Calculated properties

compound & symmetry & case & functional & result \\
\hline
Ti7Co3 & P63mc & - & GGA-PBEsol & near-Fermi-level density of states (DOS, window half-width ≈ 0.4 eV) 1.239 states/eV per atom \\
Mg2Zn4Se3Te3 & Cm, monoclinic & neutral selenium-site vacancy (site 2 of 3), periodic cell with 36 atoms & HSE06 hybrid DFT & theoretical max. energy gap near EF 1.922 eV; theoretical energy separation between the highest filled and lowest empty states 1.922 eV \\
HfPd6Zn5 & Cmmm, orthorhombic & neutral hafnium on the zinc site (site 1 of 3), periodic cell with 36 atoms & r2SCAN meta-GGA & average nearest-neighbor outward relaxation at the defect site 0.036 Å; maximum atomic displacement in the host lattice 0.086 Å \\
Pt6PdNi8 & C2/m, monoclinic & neutral nickel-site vacancy (site 1 of 3), supercell size: 30 atoms, reference: pure elements & r2SCAN meta-GGA & defect formation enthalpy ΔHf 1.25 eV \\
copper selenophosphate (Cu3PSe4) & I-42m, tetragonal & substitutional molybdenum impurity at the phosphorus site, 1 of 5 replaced & r2SCAN meta-GGA & M_tot per cell 1 Bohr magnetons; largest local spin magnetic moment μ_spin 0.872 Bohr magnetons \\
rock-salt SrS & Fm-3m & (110) surface, 4.2 Å film & GGA-PBEsol & valence band maximum below the vacuum level 4.62 eV \\
Co3IrGa4 & Pmmm, orthorhombic & - & r2SCAN meta-GGA & density 10.92 g/cm3; average nearest-neighbor distance 2.481 Å; lattice parameter a 2.911 Å; unit-cell edge length b 4.122 Å; lattice parameter c 8.211 Å; average bond length from Ga to its 8 closest atoms 2.520 Å \\
Zr2VCoCu2 & C2/m, monoclinic & - & AM05 & near-Fermi-level density of states (DOS, window half-width ≈ 0.4 eV) 1.074 states/eV per atom; formation energy referenced to the R-3m phases of Zr2VCo3 and Zr2VCu3 18.70 meV atom⁻¹ \\
Pt3Ir2Al & Cmmm & - & N12 & heat of formation -0.26 eV per atom \\
spinel SnGe2N4 & - & - & HSE06 hybrid DFT & theoretical max. energy gap near EF 2.773 eV; theoretical energy separation between the highest filled and lowest empty states 2.773 eV \\
Mo3N2 & R-3m, rhombohedral & substitutional phosphorus impurity at the nitrogen site, 1 of 14 replaced & vdW-DF2 & near-Fermi-level density of states (DOS, window half-width ≈ 0.4 eV) 0.564 states/eV per atom \\
alpha-tungsten monoboride & I4_1/amd, tetragonal & (1 0 0)-oriented surface, 4.7-Å-thick slab & HSEsol & WF 4.63 eV \\